DFT results

rev-vdW-DF2 run on monoclinic ClNOs₂P₂ in Pc, No. 7, uniaxial [010] strain of -1.5% finished: calculated E_g^dir = 0.517 eV
DFT (LDA) run on tetragonal CaO₆PbTi₂ in I4̄2m, No. 121 finished: enthalpy of formation = -3.12 eV/atom
MACE-MPA-0 (machine-learned potential) run on tetragonal HfO₆Sr₂Ti in P4/mmm, No. 123, pressurized to 3 GPa finished: volume = 13.0 A^3/atom
DFT (LDA) run on hexagonal NNb in P6̄2m, No. 189 (remark: doubtful: it includes the strain energy of another functional's geometry) finished: enthalpy of formation = -1.75 eV/atom [observed: NNb (phase not stated): formation enthalpy = -246.7 kJ/mol (298 K)]
HSE06@PBE run on GeSiO4 in P21/c, -0.5% uniaxial strain along [010] finished: calculated band gap E_g = 4.97 eV
DFT-PBEsol run on tetragonal CoMnPt₆ in P4/mmm, No. 123, +2.25% shear, axes [001] and [100] finished: density of states N(E) averaged over approximately E_F ± 0.2 eV = 1.195 states/eV per atom, near-E_F spin polarization = -24.39 %, largest local magnetic moment (spin contribution) = 3.688 μB, strain energy = 2.837 meV atom⁻¹, τ = 2.838 GPa
DFT-PBEsol run on macedonite (O₃PbTi), ε_biax = +1% in the (001) plane finished: min. optical phonon freq. at Γ (imag. as negative) = 73.65 cm-1, direction-averaged optical dielectric constant = 7.385, directionally averaged long-wavelength refractive index = 2.717 [observed: unstrained O3PbTi (P4mm): electronic permittivity = 7 (300 K); unstrained O3PbTi (tetragonal, P4mm): refractive index = 2.75 (at 589 nm)]
CHGNet 0.3.0 (machine-learned potential) run on ScAlN2 in C2/m, -0.8% biaxial strain in the (010) plane finished: volume = 10.0 A^3/atom
DFT-PBE run on trigonal Cd₂Se₃Zn in P3m1, No. 156 finished: a = 4.269 Å, c lattice constant = 10.53 Å, crystal density = 5.268 g/cm3, avg. NN distance r_NN = 2.582 Å
SevenNet-l3i5 (machine-learned potential) run on hexagonal LiNi₂Tl in P6₃/mmc, No. 194 (remark: without LO-TO splitting) finished: highest Γ-point phonon frequency = 375 cm-1
DFT-PBE run on cubic AsGeNi in F4̄3m, No. 216 finished: enthalpy of formation = -0.11 eV/atom
DFT-PBEsol run on orthorhombic AgAu₇Ni₅Sb₃ in Amm2, No. 38 finished: enthalpy of formation = 0.09 eV/atom